compound & space group & theory & remark & formation energy per atom [eV per atom] \\
\hline
BeCuAgGeS$_{4}$ & I$\bar{4}$ & r2SCAN+SOC & - & -0.53 \\
Lu2ScCo3C6 & C2 & r2SCAN+rVV10 & - & -0.43 \\
GaAlIn2N4 & Pc & PBEsol & - & -0.50 \\
Nb6RhAu & Pm-3 & LAK & doubtful: it includes the strain energy of another functional's geometry & -0.15 \\
BaLaNi$_{2}$Ru$_{2}$Ge$_{4}$ & C222 & r2SCAN & - & -0.56 \\
MgGaAlSeS$_{2}$Te & P1 & PET-OMAD-S+D3(BJ) (machine-learned potential) & - & -0.86 \\
Nb4AuSiC2 & P-6m2 & LDA & doubtful: it includes the strain energy of another functional's geometry & -0.53 \\
BaAu2GaGe & I-4m2 & rev-vdW-DF2 & - & -0.55 \\
antiperovskite La$_{3}$AlC & - & PBEsol & - & -0.17 \\
MoIr$_{5}$ & Cmmm & LDA & doubtful: it includes the strain energy of another functional's geometry & -0.21 \\
Ge5Sn & P21 & r2SCAN & - & 0.19 \\
ZrMoN$_{2}$ & Pmmn & optB88-vdW & doubtful: it includes the strain energy of another functional's geometry & -1.36 \\